First-principles data

We ran N12 on Cu₄SnGeS₆ (space group Cm) (under biaxial strain of +3% in the (100) plane) and found that its energy relative to the unstrained structure is 13.82 meV/atom and its mean in-plane stress σ_∥ (positive = tensile) is 4.046 GPa. We ran DFT-LDA on GaSBr (space group Pmn2₁) and found that its electron band mass is 0.27 mₑ. When Ti₂Zr₂GeSi (space group P4mm) is calculated with GGA-PBEsol (remark: without LO-TO splitting), the ω_max(Γ) is 361 cm^-1. When ordered Si₁.₅Ge₀.₅C₃ (space group Cm) is calculated with GGA-PBEsol (remark: without LO-TO splitting), the ω_max(Γ) is 948 cm^-1. We ran rVV10 on Tl3OCl (space group C2/m) (remark: without LO-TO splitting) and found that its ω_max(Γ) is 256 cm^-1. When RbLiGa2S4 (space group I-4) (+3% biaxial strain in the (100) plane) is calculated with GGA-PBEsol (remark: without LO-TO splitting), the ω_max(Γ) is 358 cm^-1. We ran GGA-PBEsol on ordered AlP₀.₅As₀.₅ (space group Pmc2₁) and found that its lowest Γ-point phonon frequency excluding acoustic modes (imaginary reported as negative) is 70.12 cm^-1, its average κ_L at room temperature is 37.29 W/mK and its directionally averaged lattice thermal conductivity at room temperature without isotope scattering is 37.29 W/mK. We ran GGA-PBEsol on K4NiP2S8 (space group P-1) (remark: doubtful) and found that its orientationally averaged effective hole mass (harmonic average) is 3.305 mₑ. When TaReMoP₃ (space group Cm) is calculated with DFT-LDA, the calculated band gap E_g is 0.0 eV. When HfZr₅C₃N₃ (space group P3m1) is calculated with r2SCAN+SOC, the heat of formation is -1.4 eV atom⁻¹. When CdSnSSe (space group P-6m2) is calculated with GGA-PBEsol, the bulk modulus B_0 is 65 GPa. We ran PET-MAD-S 1.6 (machine-learned potential) on AlBN2 (space group R3m) (at 15 GPa) and found that its cell volume per atom is 8 Å^3/atom. When KNaNb₂O₆ (space group Pm) ((001) biaxial strain, ε_∥ = -2.25%, ε_⊥ = 0) is calculated with GGA-PBEsol, the energy relative to the unstrained structure is 15.50 meV/atom and the mean in-plane stress σ_∥ (positive = tensile) is -9.415 GPa. When Sn₂PtTe₆ (space group P-3m1) is calculated with HISS, the calculated band gap E_g is 0.0 eV. When AgAsSnS₄ (space group Imma) is calculated with HSE, the calculated band gap E_g is 1.0 eV. We ran vdW-DF-cx on TiTa2C2 (space group Immm) and found that its calculated band gap E_g is 0.0 eV.